Relaxed structures from a DFT study of CH2 adsorbed on Ru(0001) precovered with 1.9 chd per nm²

They can include metastable forms and reference structures, such as a clean host or a free molecule. Learned potentials proposed many of the starting structures, and made any amorphous part.

A slab (C19H26Ru100), relaxed in rev-vdW-DF2 with the first 50 atoms held:
145
Lattice="13.5531 0 0 -6.7765 11.7373 0 0 0 22.5" pbc="T T F"
Ru 0 1.565 6
Ru 2.711 1.565 6
Ru 5.421 1.565 6
Ru 8.132 1.565 6
Ru 10.842 1.565 6
Ru -1.355 3.912 6
Ru 1.355 3.912 6
Ru 4.066 3.912 6
Ru 6.777 3.912 6
Ru 9.487 3.912 6
Ru -2.711 6.26 6
Ru 0 6.26 6
Ru 2.711 6.26 6
Ru 5.421 6.26 6
Ru 8.132 6.26 6
Ru -4.066 8.607 6
Ru -1.355 8.607 6
Ru 1.355 8.607 6
Ru 4.066 8.607 6
Ru 6.776 8.607 6
Ru -5.421 10.955 6
Ru -2.711 10.955 6
Ru 0 10.955 6
Ru 2.711 10.955 6
Ru 5.421 10.955 6
Ru 1.355 0.782 8.138
Ru 4.066 0.782 8.138
Ru 6.777 0.782 8.138
Ru 9.487 0.782 8.138
Ru 12.198 0.782 8.138
Ru 0 3.13 8.138
Ru 2.711 3.13 8.138
Ru 5.421 3.13 8.138
Ru 8.132 3.13 8.138
Ru 10.843 3.13 8.138
Ru -1.355 5.477 8.138
Ru 1.355 5.477 8.138
Ru 4.066 5.477 8.138
Ru 6.777 5.477 8.138
Ru 9.487 5.477 8.138
Ru -2.711 7.825 8.138
Ru 0 7.825 8.138
Ru 2.711 7.825 8.138
Ru 5.421 7.825 8.138
Ru 8.132 7.825 8.138
Ru -4.066 10.172 8.138
Ru -1.355 10.172 8.138
Ru 1.355 10.172 8.138
Ru 4.066 10.172 8.138
Ru 6.777 10.172 8.138
Ru 8.149 6.266 10.246
Ru 0 1.558 10.266
Ru 2.712 1.559 10.278
Ru 5.413 1.57 10.269
Ru 8.125 1.557 10.262
Ru 10.847 1.57 10.267
Ru -1.362 3.91 10.277
Ru 1.354 3.91 10.305
Ru 4.065 3.914 10.262
Ru 6.767 3.916 10.288
Ru 9.488 3.923 10.279
Ru -2.712 6.254 10.26
Ru -0.001 6.259 10.267
Ru 2.708 6.261 10.28
Ru 5.411 6.256 10.271
Ru -4.075 8.604 10.281
Ru -1.349 8.605 10.275
Ru 1.354 8.601 10.267
Ru 4.063 8.605 10.277
Ru 6.783 8.592 10.28
Ru 0.009 10.949 10.261
Ru -5.419 10.96 10.256
Ru -2.716 10.958 10.277
Ru 2.708 10.964 10.263
Ru 5.426 10.961 10.274
Ru 1.333 0.754 12.325
Ru 0.003 3.129 12.34
Ru 2.705 3.128 12.342
Ru 8.136 3.136 12.306
Ru -1.385 5.505 12.326
Ru 1.358 5.471 12.342
Ru 4.083 5.458 12.323
Ru -2.697 7.843 12.325
Ru 5.416 7.836 12.321
Ru -4.098 10.137 12.331
Ru 4.111 10.145 12.31
Ru 6.796 10.143 12.332
Ru -1.406 10.155 12.31
Ru 12.197 0.727 12.373
Ru 4.027 0.771 12.398
Ru 6.765 0.812 12.366
Ru 9.531 0.771 12.374
Ru 5.465 3.145 12.378
Ru 10.85 3.173 12.41
Ru 6.762 5.49 12.358
Ru 9.526 5.485 12.401
Ru -0.046 7.845 12.375
Ru 2.739 7.792 12.396
Ru 8.13 7.891 12.426
Ru 1.327 10.139 12.374
C 8.197 6.296 13.761
H 7.18 5.742 14.116
C 6.311 1.274 14.445
H 2.919 2.913 14.377
H -0.27 3.034 14.371
H 1.454 5.734 14.371
C 5.156 0.398 14.485
C 11.613 0.464 14.46
C 10.182 0.896 14.45
C 9.992 2.332 14.498
C 5.978 2.731 14.46
C 0.042 8.456 14.471
C 2.466 8.949 14.492
C 1.122 9.488 14.451
C 3.814 0.894 14.581
C 11.086 3.254 14.592
C 2.731 7.541 14.574
H 8.986 2.711 14.73
H 6.861 3.34 14.721
H -0.934 8.896 14.737
H 3.29 9.637 14.723
H -1.454 11.072 14.708
H 4.935 11.133 14.717
H 8.578 6.557 14.764
H 3.067 0.147 14.87
H 10.806 4.269 14.894
H 3.755 7.286 14.87
H 9.445 0.293 15.002
H 7.197 0.93 15.001
H 0.962 10.43 14.998
C 3.552 2.297 15.095
C -1.115 2.787 15.094
C 1.663 6.593 15.089
H -0.028 0.929 15.395
C 12.485 1.293 15.407
C 4.828 3.074 15.411
H 4.63 4.158 15.405
H -0.485 6.563 15.411
C 0.344 7.289 15.414
H 2.895 2.243 15.984
H -0.829 3.383 15.982
H 2.05 6.053 15.973
H 12.1 1.145 16.438
H 5.148 2.806 16.441
H 0.416 7.698 16.445

A slab (C19H26Ru100), relaxed in rev-vdW-DF2 with the first 50 atoms held:
145
Lattice="13.5531 0 0 -6.7765 11.7373 0 0 0 22.5" pbc="T T F"
Ru 0 1.565 6
Ru 2.711 1.565 6
Ru 5.421 1.565 6
Ru 8.132 1.565 6
Ru 10.842 1.565 6
Ru -1.355 3.912 6
Ru 1.355 3.912 6
Ru 4.066 3.912 6
Ru 6.777 3.912 6
Ru 9.487 3.912 6
Ru -2.711 6.26 6
Ru 0 6.26 6
Ru 2.711 6.26 6
Ru 5.421 6.26 6
Ru 8.132 6.26 6
Ru -4.066 8.607 6
Ru -1.355 8.607 6
Ru 1.355 8.607 6
Ru 4.066 8.607 6
Ru 6.776 8.607 6
Ru -5.421 10.955 6
Ru -2.711 10.955 6
Ru 0 10.955 6
Ru 2.711 10.955 6
Ru 5.421 10.955 6
Ru 1.355 0.782 8.138
Ru 4.066 0.782 8.138
Ru 6.777 0.782 8.138
Ru 9.487 0.782 8.138
Ru 12.198 0.782 8.138
Ru 0 3.13 8.138
Ru 2.711 3.13 8.138
Ru 5.421 3.13 8.138
Ru 8.132 3.13 8.138
Ru 10.843 3.13 8.138
Ru -1.355 5.477 8.138
Ru 1.355 5.477 8.138
Ru 4.066 5.477 8.138
Ru 6.777 5.477 8.138
Ru 9.487 5.477 8.138
Ru -2.711 7.825 8.138
Ru 0 7.825 8.138
Ru 2.711 7.825 8.138
Ru 5.421 7.825 8.138
Ru 8.132 7.825 8.138
Ru -4.066 10.172 8.138
Ru -1.355 10.172 8.138
Ru 1.355 10.172 8.138
Ru 4.066 10.172 8.138
Ru 6.777 10.172 8.138
Ru 0.006 1.566 10.238
Ru 6.789 8.619 10.242
Ru 2.719 1.575 10.269
Ru 5.416 1.561 10.255
Ru 8.122 1.569 10.255
Ru 10.845 1.557 10.262
Ru -1.381 3.908 10.283
Ru 1.361 3.921 10.289
Ru 4.064 3.907 10.283
Ru 6.762 3.913 10.278
Ru 9.497 3.907 10.277
Ru -2.706 6.265 10.256
Ru -0.009 6.266 10.289
Ru 2.697 6.268 10.269
Ru 5.419 6.265 10.287
Ru 8.118 6.274 10.287
Ru -4.07 8.608 10.282
Ru -1.355 8.61 10.253
Ru 1.354 8.599 10.265
Ru 4.064 8.611 10.292
Ru 0.015 10.946 10.273
Ru -5.423 10.954 10.272
Ru -2.711 10.962 10.277
Ru 2.7 10.959 10.28
Ru 5.428 10.959 10.272
Ru 1.361 0.737 12.31
Ru 4.063 0.781 12.341
Ru 6.816 0.781 12.301
Ru 9.439 0.81 12.342
Ru -0.014 3.143 12.317
Ru 8.104 3.169 12.305
Ru -1.378 5.478 12.325
Ru 1.319 5.472 12.316
Ru 4.071 5.51 12.328
Ru 6.801 5.454 12.326
Ru 9.469 5.503 12.331
Ru -2.744 7.807 12.325
Ru 2.73 7.838 12.34
Ru -4.046 10.202 12.326
Ru -1.381 10.175 12.321
Ru 4.084 10.195 12.301
Ru 5.448 3.105 12.43
Ru 10.797 3.142 12.44
Ru 5.425 7.834 12.367
Ru 8.206 7.79 12.425
Ru 6.802 10.21 12.404
Ru 12.258 0.749 12.48
Ru 2.702 3.2 12.456
Ru -0.033 7.798 12.468
Ru 1.412 10.182 12.463
C 6.862 8.648 13.748
H 5.843 8.06 14.105
H 0.138 3.27 14.228
H 4.196 5.844 14.192
H -1.65 10.278 14.221
C 10.411 1.777 14.315
H 9.358 1.425 14.445
C 4.394 2.17 14.369
C 1.735 8.861 14.369
C 11.466 0.782 14.505
H 4.552 1.081 14.524
C 3.031 2.655 14.527
C 2.792 4.069 14.544
C 0.686 7.852 14.52
H 2.779 8.52 14.53
C 12.825 1.212 14.598
C 5.511 3.059 14.598
C 10.668 3.171 14.609
C -0.683 8.256 14.576
C 1.435 10.25 14.634
H 7.262 8.845 14.758
H 2.279 1.946 14.88
H 6.447 2.571 14.894
H 9.793 3.769 14.891
H 1.806 4.384 14.899
C 3.916 5.013 14.937
H 0.981 6.858 14.871
H -1.397 7.499 14.916
H 4.406 11.522 14.858
H -0.014 0.469 14.967
C -0.428 2.645 14.999
C -1.029 9.679 14.975
H 2.285 10.859 14.961
H 6.051 5.024 15.315
C -1.65 3.456 15.432
C 5.204 4.319 15.38
H -1.413 4.533 15.402
C 0.169 10.522 15.418
H -0.088 11.594 15.369
H 3.543 5.669 15.746
H 0.319 2.635 15.814
H -1.781 9.637 15.785
H 11.678 3.206 16.489
H 5.098 4.042 16.45
H 0.375 10.295 16.485

A slab (C19H26Ru100), relaxed in rev-vdW-DF2 with the first 50 atoms held:
145
Lattice="13.5531 0 0 -6.7765 11.7373 0 0 0 22.5" pbc="T T F"
Ru 0 1.565 6
Ru 2.711 1.565 6
Ru 5.421 1.565 6
Ru 8.132 1.565 6
Ru 10.842 1.565 6
Ru -1.355 3.912 6
Ru 1.355 3.912 6
Ru 4.066 3.912 6
Ru 6.777 3.912 6
Ru 9.487 3.912 6
Ru -2.711 6.26 6
Ru 0 6.26 6
Ru 2.711 6.26 6
Ru 5.421 6.26 6
Ru 8.132 6.26 6
Ru -4.066 8.607 6
Ru -1.355 8.607 6
Ru 1.355 8.607 6
Ru 4.066 8.607 6
Ru 6.776 8.607 6
Ru -5.421 10.955 6
Ru -2.711 10.955 6
Ru 0 10.955 6
Ru 2.711 10.955 6
Ru 5.421 10.955 6
Ru 1.355 0.782 8.138
Ru 4.066 0.782 8.138
Ru 6.777 0.782 8.138
Ru 9.487 0.782 8.138
Ru 12.198 0.782 8.138
Ru 0 3.13 8.138
Ru 2.711 3.13 8.138
Ru 5.421 3.13 8.138
Ru 8.132 3.13 8.138
Ru 10.843 3.13 8.138
Ru -1.355 5.477 8.138
Ru 1.355 5.477 8.138
Ru 4.066 5.477 8.138
Ru 6.777 5.477 8.138
Ru 9.487 5.477 8.138
Ru -2.711 7.825 8.138
Ru 0 7.825 8.138
Ru 2.711 7.825 8.138
Ru 5.421 7.825 8.138
Ru 8.132 7.825 8.138
Ru -4.066 10.172 8.138
Ru -1.355 10.172 8.138
Ru 1.355 10.172 8.138
Ru 4.066 10.172 8.138
Ru 6.777 10.172 8.138
Ru -5.419 10.949 10.249
Ru 0 10.945 10.247
Ru -0.01 1.551 10.291
Ru 2.717 1.552 10.288
Ru 5.418 1.57 10.267
Ru 8.122 1.56 10.287
Ru 10.842 1.561 10.277
Ru -1.35 3.915 10.262
Ru 1.359 3.917 10.287
Ru 4.067 3.916 10.253
Ru 6.77 3.914 10.281
Ru 9.498 3.925 10.285
Ru 5.412 6.246 10.293
Ru -2.722 6.262 10.264
Ru 0.01 6.259 10.265
Ru 2.712 6.252 10.266
Ru 8.142 6.263 10.252
Ru -4.071 8.606 10.291
Ru -1.351 8.604 10.28
Ru 1.353 8.604 10.273
Ru 4.069 8.617 10.287
Ru 6.784 8.601 10.27
Ru 5.424 10.95 10.262
Ru -2.704 10.955 10.276
Ru 2.7 10.956 10.256
Ru 1.343 0.772 12.325
Ru 9.475 0.802 12.328
Ru 0.02 3.113 12.314
Ru 2.717 3.12 12.332
Ru 8.164 3.121 12.319
Ru 10.821 3.169 12.327
Ru 4.068 5.465 12.335
Ru 2.722 7.813 12.334
Ru 5.402 7.799 12.322
Ru -2.707 7.868 12.327
Ru -4.083 10.125 12.329
Ru -1.367 10.164 12.322
Ru 1.363 10.187 12.316
Ru 4.042 0.763 12.398
Ru 6.777 0.793 12.371
Ru 12.187 0.805 12.398
Ru 5.47 3.144 12.385
Ru 1.354 5.428 12.382
Ru 9.544 5.434 12.416
Ru -1.339 5.461 12.374
Ru 6.766 5.483 12.362
Ru 0.015 7.851 12.401
Ru 8.144 7.873 12.412
Ru 6.778 10.107 12.392
Ru 4.08 10.168 12.369
C 8.226 6.294 13.758
H 7.221 5.735 14.122
H 0.983 0.703 14.381
C 6.365 1.249 14.45
H 2.986 2.891 14.384
C -0.713 5.638 14.447
H 2.449 7.672 14.39
C 4.668 10.322 14.449
C 11.258 0.021 14.47
C 5.214 0.374 14.48
C 6.042 2.705 14.453
C 0.7 5.156 14.454
C -0.863 7.079 14.486
C 6.092 9.873 14.467
C 3.871 0.873 14.575
C 12.357 0.939 14.574
C 0.261 7.963 14.582
H 10.247 0.408 14.679
H 6.938 3.301 14.705
H 0.742 4.079 14.711
H -1.863 7.486 14.704
H 6.16 8.804 14.733
H -1.4 11.045 14.7
H 8.628 6.543 14.757
H 3.135 0.121 14.883
H 12.076 1.957 14.873
H 0.018 8.989 14.882
H 7.258 0.901 14.989
H -1.476 5.059 14.989
H 3.92 9.728 14.994
C 0.144 0.461 15.105
C 3.617 2.276 15.102
C 1.592 7.451 15.102
C 4.898 3.052 15.41
H 4.701 4.136 15.408
H 2.625 5.565 15.401
C 1.594 5.953 15.409
H -5.558 10.333 15.427
C 6.957 10.703 15.421
H 0.419 1.054 15.998
H 2.97 2.222 15.998
H 1.879 8.03 16.001
H 5.223 2.782 16.438
H 1.201 5.813 16.439
H 6.556 10.56 16.447

A slab (C19H26Ru100), relaxed in rev-vdW-DF2 with the first 50 atoms held:
145
Lattice="13.5531 0 0 -6.7765 11.7373 0 0 0 22.5" pbc="T T F"
Ru 0 1.565 6
Ru 2.711 1.565 6
Ru 5.421 1.565 6
Ru 8.132 1.565 6
Ru 10.842 1.565 6
Ru -1.355 3.912 6
Ru 1.355 3.912 6
Ru 4.066 3.912 6
Ru 6.777 3.912 6
Ru 9.487 3.912 6
Ru -2.711 6.26 6
Ru 0 6.26 6
Ru 2.711 6.26 6
Ru 5.421 6.26 6
Ru 8.132 6.26 6
Ru -4.066 8.607 6
Ru -1.355 8.607 6
Ru 1.355 8.607 6
Ru 4.066 8.607 6
Ru 6.776 8.607 6
Ru -5.421 10.955 6
Ru -2.711 10.955 6
Ru 0 10.955 6
Ru 2.711 10.955 6
Ru 5.421 10.955 6
Ru 1.355 0.782 8.138
Ru 4.066 0.782 8.138
Ru 6.777 0.782 8.138
Ru 9.487 0.782 8.138
Ru 12.198 0.782 8.138
Ru 0 3.13 8.138
Ru 2.711 3.13 8.138
Ru 5.421 3.13 8.138
Ru 8.132 3.13 8.138
Ru 10.843 3.13 8.138
Ru -1.355 5.477 8.138
Ru 1.355 5.477 8.138
Ru 4.066 5.477 8.138
Ru 6.777 5.477 8.138
Ru 9.487 5.477 8.138
Ru -2.711 7.825 8.138
Ru 0 7.825 8.138
Ru 2.711 7.825 8.138
Ru 5.421 7.825 8.138
Ru 8.132 7.825 8.138
Ru -4.066 10.172 8.138
Ru -1.355 10.172 8.138
Ru 1.355 10.172 8.138
Ru 4.066 10.172 8.138
Ru 6.777 10.172 8.138
Ru 4.057 3.911 10.247
Ru 9.493 3.926 10.245
Ru 0.002 1.57 10.287
Ru 2.73 1.552 10.28
Ru 5.415 1.563 10.287
Ru 8.144 1.562 10.268
Ru 10.844 1.569 10.253
Ru -1.349 3.92 10.261
Ru 1.35 3.905 10.258
Ru 6.774 3.92 10.284
Ru 0.001 6.247 10.283
Ru -2.712 6.267 10.283
Ru 2.703 6.252 10.286
Ru 5.421 6.253 10.291
Ru 8.139 6.271 10.25
Ru -4.068 8.612 10.291
Ru -1.358 8.619 10.268
Ru 1.36 8.607 10.278
Ru 4.061 8.618 10.281
Ru 6.783 8.609 10.255
Ru -5.429 10.949 10.252
Ru -2.708 10.944 10.262
Ru 5.404 10.949 10.289
Ru 0.001 10.958 10.273
Ru 2.704 10.964 10.258
Ru 1.349 0.789 12.317
Ru 6.807 0.845 12.305
Ru 12.203 0.811 12.32
Ru 0.019 3.14 12.335
Ru 2.759 3.126 12.309
Ru 5.432 3.145 12.329
Ru 8.124 3.118 12.314
Ru 10.813 3.165 12.305
Ru 4.08 5.465 12.332
Ru -2.707 7.829 12.309
Ru 0.013 7.85 12.321
Ru 2.746 7.777 12.316
Ru 5.393 7.823 12.324
Ru 6.784 10.128 12.319
Ru -1.307 10.184 12.346
Ru 1.355 10.155 12.341
Ru 4.116 0.792 12.44
Ru 9.494 5.444 12.395
Ru 1.38 5.456 12.439
Ru 6.759 5.466 12.378
Ru 8.108 7.848 12.401
Ru 4.061 10.138 12.441
Ru 9.493 0.847 12.483
Ru -1.389 5.534 12.478
Ru -4.111 10.144 12.483
C 8.203 6.298 13.776
H 7.206 5.715 14.137
H 1.188 0.944 14.241
H 12.405 0.921 14.234
H -0.033 8.118 14.235
C 2.706 10.49 14.333
C -2.29 11.179 14.326
C 0.332 4.478 14.38
H -1.241 10.813 14.45
C 9.14 0.163 14.516
H 0.536 3.396 14.532
C -1.048 4.912 14.537
H 1.881 9.758 14.485
C -3.349 10.188 14.515
C 4.233 0.836 14.61
C 10.179 1.143 14.592
C 1.416 5.408 14.611
C -1.347 6.312 14.587
C 4.055 10.041 14.611
C -4.708 10.625 14.598
H 8.592 6.535 14.783
H 8.133 0.405 14.869
H 5.106 1.437 14.889
H -1.791 4.176 14.86
H 2.372 4.954 14.9
H -2.352 6.566 14.938
H 4.157 8.989 14.904
H -3.065 9.193 14.873
C 1.769 0.321 15.004
C 11.579 0.712 14.997
H 9.876 2.13 14.955
C -0.259 7.291 14.993
H -5.425 9.882 14.959
C 2.996 1.13 15.43
H 2.767 2.209 15.399
C 1.057 6.638 15.419
H 1.877 7.374 15.377
H 5.955 10.658 15.42
C 4.904 10.987 15.433
H 1.029 0.305 15.826
H 11.927 1.375 15.813
H -0.648 7.923 15.815
H 3.221 0.884 16.489
H 0.962 6.33 16.482
H 4.564 10.919 16.488
